| Compound | System | Theory | Remark | Result |
|---|---|---|---|---|
| unmodified RuAl (110) surface | ordered monolayer of the carboxylic acid C13H26O2 (R-COOH → RCOO* + ½ H2, R = dodecyl), surface density 3.99 molecules per nm², 1 in each cell | optB88-vdW on rev-vdW-DF2 geometries | not checked against measurements; r2SCAN+rVV10's magnetism here may be an artefact | grafting energy per molecule from the vapour onto the ungrafted surface (favourable when negative) -2.73 eV |
| bare WC(0001), ending in W | ordered monolayer of the amine C18H39N (R-NH2 → RNH2*, R = octadecyl), surface density 4.55 molecules per nm², 1 in each cell | r2SCAN+rVV10 on rev-vdW-DF2 geometries | not checked against measurements | grafting energy per molecule from the vapour onto the ungrafted surface (favourable when negative) -2.66 eV; work function of the bare surface 5.15 eV |
| bare AlN(10-10) | ordered monolayer of the amine C6H7N (R-NH2 → RNH2*, R = phenyl), 3.24 molecules per nm², 1 per cell | optB88-vdW on rev-vdW-DF2 geometries | not checked against measurements; protons moved, so the layer isn't quite the equation's product | grafting energy per molecule from the vapour onto the ungrafted surface (favourable when negative) -3.33 eV |
| bare monoclinic ZrO2(001) | ordered monolayer of the thiol C18H38S (R-SH → RS* + H*, R = octadecyl, H* on a surface anion), 3.73 molecules per nm², 1 per cell | optB88-vdW on rev-vdW-DF2 geometries | not checked against measurements; the surface may rebuild to a lower form | grafting energy per molecule from the vapour onto the ungrafted surface (favourable when negative) -3.56 eV |
| bare (111)-oriented palladium surface | ordered monolayer of the phosphonic acid C18H39O3P (R-PO(OH)2 → RPO3H* + ½ H2, R = octadecyl), surface density 3.81 molecules per nm², 1 in each cell | BEEF-vdW on rev-vdW-DF2 geometries | not checked against measurements; r2SCAN+rVV10's magnetism here may be an artefact | grafting energy per molecule from the vapour onto the ungrafted surface (favourable when negative) -1.58 eV; work function of the bare surface 5.46 eV |
| bare (111)-oriented aluminum surface | ordered monolayer of the carboxylic acid C5H10O2 (R-COOH → RCOO* + ½ H2, R = butyl), surface density 4.84 molecules per nm², 1 in each cell | optB88-vdW on rev-vdW-DF2 geometries | not checked against measurements; a thicker slab binds a little more weakly | grafting energy per molecule from the vapour onto the ungrafted surface (favourable when negative) -2.29 eV |
| bare Mo(110) | ordered monolayer of the alcohol C4H10O (R-OH → RO* + ½ H2, R = butyl), 4.77 molecules per nm², 1 per cell | rev-vdW-DF2 | not checked against measurements | grafting energy per molecule from the vapour onto the ungrafted surface (favourable when negative) -1.88 eV; monolayer formation energy per unit area from the uncoated surface and the gas (negative if favourable) -8.9 eV/nm²; work function of the bare surface 4.85 eV |
| unmodified NiAl (110) surface | ordered monolayer of the thiol C12H26S (R-SH → RS* + ½ H2, R = dodecyl), surface density 3.46 molecules per nm², 2 in each cell | r2SCAN+rVV10 on rev-vdW-DF2 geometries | not checked against measurements | grafting energy per molecule from the vapour onto the ungrafted surface (favourable when negative) -2.23 eV; work function of the bare surface 4.87 eV |
| bare (111)-oriented nickel surface | ordered monolayer of C6H6O (R-OH → RO* + ½ H2, R = phenyl), surface density 3.85 molecules per nm², 2 in each cell | optB88-vdW on rev-vdW-DF2 geometries | not checked against measurements; a ring has leant over, and binds through its carbons | grafting energy per molecule from the vapour onto the ungrafted surface (favourable when negative) -1.20 eV |
| bare (111)-oriented iridium surface | ordered monolayer of the phosphonic acid C12H27O3P (R-PO(OH)2 → RPO3* + H2, R = dodecyl), surface density 5.24 molecules per nm², 1 in each cell | optB88-vdW on rev-vdW-DF2 geometries | not checked against measurements; a thicker slab probably binds a little more strongly | grafting energy per molecule from the vapour onto the ungrafted surface (favourable when negative) -2.25 eV |
| bare Au(111) | ordered monolayer of the phosphonic acid C6H6F9O3P (R-PO(OH)2 → RPO3H* + ½ H2, R = 1H,1H,2H,2H-perfluorohexyl), 2.29 molecules per nm², 1 per cell | rev-vdW-DF2 | not checked against measurements; without the herringbone reconstruction | grafting energy per molecule from the vapour onto the ungrafted surface (favourable when negative) -0.80 eV; monolayer formation energy per unit area from the uncoated surface and the gas (negative if favourable) -1.8 eV/nm²; work function of the bare surface 5.48 eV |
| pristine (1$\bar{1}$02) face of the α polymorph of Al$_2$O$_3$ | ordered monolayer of the alcohol C10H5F17O (R-OH → RO* + H*, R = 1H,1H,2H,2H-perfluorodecyl, H* on a surface anion), surface density 2.05 molecules per nm², 1 in each cell | optB88-vdW on rev-vdW-DF2 geometries | not checked against measurements | grafting energy per molecule from the vapour onto the ungrafted surface (favourable when negative) -3.20 eV |
| clean anatase TiO$_2$(101) surface | ordered monolayer of the phosphonic acid C6H6F9O3P (R-PO(OH)2 → RPO3H* + H*, R = 1H,1H,2H,2H-perfluorohexyl, H* on a surface anion), surface density 3.45 molecules per nm², 2 in each cell | rev-vdW-DF2 | not checked against measurements | grafting energy per molecule from the vapour onto the ungrafted surface (favourable when negative) -2.58 eV; monolayer formation energy per unit area from the uncoated surface and the gas (negative if favourable) -8.9 eV/nm² |
| bare Ag(111) | ordered monolayer of the phosphonic acid C12H27O3P (R-PO(OH)2 → RPO3* + H2, R = dodecyl), 4.63 molecules per nm², 1 per cell | r2SCAN+rVV10 on rev-vdW-DF2 geometries | not checked against measurements | grafting energy per molecule from the vapour onto the ungrafted surface (favourable when negative) -0.89 eV; work function of the bare surface 4.53 eV |
| bare tetragonal SrTiO3(001), TiO2-ended | ordered monolayer of the amine C10H6F17N (R-NH2 → RNH2*, R = 1H,1H,2H,2H-perfluorodecyl), surface density 2.2 molecules per nm², 2 in each cell | optB88-vdW on rev-vdW-DF2 geometries | not checked against measurements | grafting energy per molecule from the vapour onto the ungrafted surface (favourable when negative) -2.48 eV |
| bare (111)-oriented platinum surface | ordered monolayer of the phosphonic acid C6H6F9O3P (R-PO(OH)2 → RPO3H* + ½ H2, R = 1H,1H,2H,2H-perfluorohexyl), surface density 3.75 molecules per nm², 1 in each cell | optB88-vdW on rev-vdW-DF2 geometries | not checked against measurements | grafting energy per molecule from the vapour onto the ungrafted surface (favourable when negative) -1.61 eV |
| bare (0001)-oriented titanium surface | ordered monolayer of the phosphonic acid C8H19O3P (R-PO(OH)2 → RPO3H* + ½ H2, R = octyl), surface density 3.85 molecules per nm², 2 in each cell | rev-vdW-DF2 | not checked against measurements; r2SCAN+rVV10's magnetism here may be an artefact; a packing with broken molecules is lower, so the layer may not last; without spin, though the layer may be magnetic | grafting energy per molecule from the vapour onto the ungrafted surface (favourable when negative) -4.38 eV; monolayer formation energy per unit area from the uncoated surface and the gas (negative if favourable) -16.9 eV/nm² |
| adsorbate-free β-phase Ga$_2$O$_3$(010) | ordered monolayer of the thiol C4H10S (R-SH → RS* + H*, R = butyl, H* on a surface anion), surface density 2.91 molecules per nm², 2 in each cell | optB88-vdW on rev-vdW-DF2 geometries | not checked against measurements; the uncoated surface has a lower, rebuilt form | grafting energy per molecule from the vapour onto the ungrafted surface (favourable when negative) -2.72 eV |
| bare (100)-oriented copper surface | ordered monolayer of the amine C6H7N (R-NH2 → RNH2*, R = phenyl), surface density 3.94 molecules per nm², 2 in each cell | r2SCAN+rVV10 on rev-vdW-DF2 geometries | not checked against measurements; not every molecule is bonded to the surface | grafting energy per molecule from the vapour onto the ungrafted surface (favourable when negative) -1.05 eV |
| uncovered (0001) surface of the hexagonal phase of La$_2$O$_3$ | ordered monolayer of the amine C4H11N (R-NH2 → RNH2*, R = butyl), surface density 4.99 molecules per nm², 2 in each cell | rev-vdW-DF2 | not checked against measurements | grafting energy per molecule from the vapour onto the ungrafted surface (favourable when negative) -0.78 eV; monolayer formation energy per unit area from the uncoated surface and the gas (negative if favourable) -3.9 eV/nm² |
| (110)-oriented silicon passivated with one hydrogen atom on each topmost atom | ordered monolayer of the alkyne C12H5F17 (Si-H* + R-C≡CH → Si-CH=CHR*, R = 1H,1H,2H,2H-perfluorodecyl), surface density 2.39 molecules per nm², 1 in each cell | rev-vdW-DF2 | not checked against measurements | grafting energy per molecule from the vapour onto the ungrafted surface (favourable when negative) -2.67 eV; monolayer formation energy per unit area from the uncoated surface and the gas (negative if favourable) -6.4 eV/nm² |